Calculated properties

crystal  case  method  remark  nuclear quadrupole coupling constant C_Q of ¹⁷O [MHz]
a-InGaZnO4 model prepared by cooling at 3 K/ps  O atom (bonded to 1 In, 1 Ga and 1 Zn at 1.82 to 2.15 Å), defect-free, quenched sample 8  LAK on r2SCAN geometries  such values missed their lab check; a learned potential made the glass  4.72